Calculated properties

With HSE06 + spin-orbit coupling, we obtain for the junction between Cd$_{0.625}$Zn$_{0.375}$Se and Zn$_{0.5625}$Cd$_{0.4375}$S$_{0.8125}$Te$_{0.1875}$, (001) orientation, at the in-plane lattice constant of InP a conduction band offset ΔE$_{c}$ (positive if lower in Cd0.625Zn0.375Se) of 0.293 eV, a valence band offset ΔE$_{v}$ (positive if lower in Zn$_{0.5625}$Cd$_{0.4375}$S$_{0.8125}$Te$_{0.1875}$) of -0.00917 eV, a calculated band gap E$_{g}$ of Cd0.625Zn0.375Se of 1.62 eV and a calculated band gap E$_{g}$ of Zn$_{0.5625}$Cd$_{0.4375}$S$_{0.8125}$Te$_{0.1875}$ of 1.90 eV.